Computed values

formula  space group  system  functional  remark  result
acetone adsorbed on Si(100)-(2×1), with one H on each dimer atom  -  coverage 0.85 per nm², reacted: C3H7O (with H from the surface, on Si)  HSE06-D3//r²SCAN+rVV10  not checked against measurements; other products may be lower  reactive adsorption energy relative to the gas-phase molecule (negative = exothermic) -1.75 eV
La2MgCu2  P4/mbm  relaxed using the r2SCAN functional  GGA-PBEsol  -  ρ₀λ product along a (constant mean free path approximation) 16.0 ×10⁻¹⁶ Ω m²; (ρ₀λ)_c, constant mean free path 15.2 ×10⁻¹⁶ Ω m²; product of bulk resistivity and electron mean free path ρ0λ (constant λ, conductivity averaged over directions) 15.7 ×10⁻¹⁶ Ω m²